At the MACE-MPA-0 (machine-learned potential) level, Na2CdSTe (P3m1) shows a shear modulus (VRH average) of 11.40 GPa, a Young's modulus (Voigt–Reuss–Hill average) of 29.54 GPa, a c11 of 49.47 GPa, a c12 of 25.48 GPa, a c13 of 12.54 GPa and a c33 of 29.51 GPa.

According to SevenNet-0 (machine-learned potential), Cu₄Sc₃Y (#123) has a shear modulus (VRH average) of 21.38 GPa, a Young's modulus (Voigt–Reuss–Hill average) of 59.20 GPa, a c11 of 116.4 GPa, a c12 of 69.29 GPa, a c13 of 72.91 GPa and a c33 of 107.6 GPa.

At the SevenNet-l3i5 (machine-learned potential) level, Bi₂CrInO₆ (#146) shows a shear modulus (VRH average) of 42.72 GPa, a Young's modulus (Voigt–Reuss–Hill average) of 113.1 GPa, a c11 of 191.9 GPa, a c12 of 116.0 GPa, a c13 of 64.15 GPa and a c33 of 131.9 GPa.

According to SevenNet-l3i5 (machine-learned potential), AlCuNiZr (#187) has a shear modulus (VRH average) of 44.18 GPa, a Young's modulus (Voigt–Reuss–Hill average) of 119.1 GPa, a c11 of 189.5 GPa, a c12 of 108.8 GPa, a c13 of 95.50 GPa and a c33 of 191.2 GPa.